| crystal | case | functional | remark | result |
|---|---|---|---|---|
| MnCl2(10-14) | reaction Mn* + 2 Cl* + 2 PEt3(g) → Mn vacancy + MnCl2(PEt3)2(g) at a top Mn atom (originally bonded to 5 Cl), 1.58 nm² cell | ωB97M-V//r²SCAN+rVV10 | not checked against measurements | overall reaction energy, normalised to the number of atoms removed 0.68 eV |
| CF2 adsorbed on AlN(10-10) carrying a single OH on every top-layer Al and a single H on every top-layer N | 1.08 intact molecules per nm² | r²SCAN+rVV10 | the surface is metastable, as it has a lower form; at best metastable, as a reacted form is lower in r2SCAN+rVV10 | adsorbate charge state from Bader charge analysis (net charge, electron gain negative) -0.16 e; vacuum level shift upon adsorption 0.81 eV |
| initially bare Ge(100), with buckled dimers (p(2×2)), then modified (added F: 12.5 per nm²) | recoil ejection of GeF from the surface, kick along the outward normal to the group GeF as a whole, which has 2 Ge-Ge and 2 Ge-F bonds to the surface and whose Ge lies 1.73 Å below the highest atom, 1.28 nm² cell at 0 K | HSE06 on r²SCAN geometries | the same calculation in r2SCAN missed its lab check on differences between elements' cohesive energies | rigid separation energy of neutral GeF from the surface (no atoms relaxed) 5.18 eV |
| amorphous indium gallium oxide with an atomic In:Ga ratio of 1:5 | O atom (of a hydroxyl; neighbours Ga at 1.86 Å (which has 5 O), In at 2.26 Å (6 O); H at 0.982 Å; 0.98 Å from the defect) at interstitial H (charge +1; as a hydroxyl; nearest metals Ga at 2.3 Å, Ga at 2.5 Å, Ga at 2.7 Å, In at 2.9 Å and In at 3.1 Å) | HSE06 ΔSCF on r²SCAN geometries | a learned potential made the glass; without the cell's charged background, about 0.2 eV higher per unit of positive charge | O 1s chemical shift in binding energy, referenced to the average of all O sites in the defect-free film 0.70 eV |